Computed values

compound & system & functional & remark & result \\
\hline
Zn2SnO4 (P4122) with a 3.12% W fraction on the Zn sublattice (7.7×10²⁰ cm⁻³) & periodic array of neutral dopants, site beside 6 O, at the undoped r2SCAN lattice, site symmetry 2, no spin-orbit coupling & TASK on r²SCAN geometries & not checked against measurements & M_rms·V_cell for dopant scattering of electrons (q = 0.63 Å⁻¹, states 1.11 eV from Ec) 26 eV Å³ \\
β-Ga2O3 (C2/m) with V on 8.33% of the Ga sites (3.2×10²¹ cm⁻³) & periodic array of neutral dopants, site beside 6 O, at the undoped r2SCAN lattice, no spin-orbit coupling & r2SCAN meta-GGA & not checked against measurements & M_rms·V_cell for dopant scattering of electrons (q = 0.87 Å⁻¹, states 1.74 eV from Ec) 26 eV Å³ \\